{"compound": "hexagonal W3TaN4", "space_group": "P-6m2", "system": "(11-20) surface plane, film thickness 7.2 Å", "method": "hybrid DFT (HSE06)", "density of states N(E) averaged over approximately EF ± 0.2 eV [states/eV per atom]": 0.291}
{"compound": "tetragonal HfCaLi2F8", "space_group": "I-4", "system": "V(F) (q = 0) (next to 1 Li), 24-atom supercell", "method": "DFT (r2SCAN)", "cell spin magnetic moment [μ_B]": 1, "largest local magnetic moment (spin contribution) [μ_B]": 0.156}
{"compound": "triclinic Bi2Rh", "space_group": "P-1", "system": "(0 1 0) surface plane, film thickness 12.8 Å", "method": "r²SCAN+SOC", "WF [eV]": 4.12}
{"compound": "tetragonal AlZn", "space_group": "P4/nmm", "system": "Zn(Al) (q = 0), 32-atom supercell", "method": "DFT-PBEsol", "remark": "doubtful", "density of states N(E) averaged over approximately EF ± 0.4 eV [states/eV per atom]": 0.341}
{"compound": "hexagonal BiSnPt2", "space_group": "P-6m2", "system": "(11-20) surface plane, film thickness 8.5 Å", "method": "HSE12s", "WF [eV]": 4.57}
{"compound": "tetragonal In3Cs2", "space_group": "I4/mmm", "method": "DFT-PBEsol", "ΔEf [eV per atom]": -0.19}
{"compound": "hexagonal AuZr4C2As", "space_group": "P-6m2", "system": "Ta(Zr) (site 2 of 2), site fraction 1/16", "method": "PET-OMAD-S (machine-learned potential)", "substitution energy [eV]": 0.48}
{"compound": "tetragonal Al6IrLa", "space_group": "P4/mmm", "system": "Zr(La), site fraction 1/4", "method": "mBEEF", "density of states N(E) averaged over approximately EF ± 0.4 eV [states/eV per atom]": 0.309}
{"compound": "IrSnSe", "space_group": "P21/c", "system": "P substituting for Sn, 1 in 12", "method": "hybrid DFT (HSE06)", "remark": "doubtful: it includes the strain energy of another functional's geometry", "substitution energy [eV]": 0.99}
{"compound": "monoclinic WTi3GeSi7", "space_group": "P2", "system": "V(Ti) (q = 0) (next to 10 Si, 2 Ti and 2 W), 36-atom supercell", "method": "BEEF-vdW", "density of states N(E) averaged over approximately EF ± 0.4 eV [states/eV per atom]": 0.353}
{"compound": "CoPt8", "space_group": "I4/mmm", "system": "(110) surface, 17.5 Å film", "method": "DFT-PBEsol", "surface energy per unit area [J/m²]": 2.16}
{"compound": "tetragonal Cu4Ag3", "space_group": "I4/mmm", "system": "Cd(Ag) (12-fold site), site fraction 1/15", "method": "hybrid DFT (HSE06)", "substitution energy [eV]": -0.28}
{"compound": "GeS", "system": "two-dimensional crystal", "method": "HISS", "remark": "doubtful", "E_vac − E_VBM [eV]": 7.41}
{"compound": "Al5P3As2", "space_group": "Cm", "system": "(010) surface, 5.9 Å film", "method": "HISS", "E_vac − E_VBM [eV]": 6.22}
{"compound": "tetragonal ZnZrSc2", "space_group": "P4/mmm", "system": "(1 1 0) surface plane, film thickness 6.8 Å", "method": "DFT (r2SCAN)", "WF [eV]": 3.47}
{"compound": "monoclinic InZnRbAs2", "space_group": "C2/m", "system": "Cu(Zn), site fraction 1/6", "method": "N12", "calculated largest energy gap near the Fermi level [eV]": 0.292, "calculated gap between the highest occupied and lowest unoccupied levels [eV]": 0.000}